DFT results

RhPdO2 (R-3m) by r²SCAN -> net magnetization 0.00 μB/atom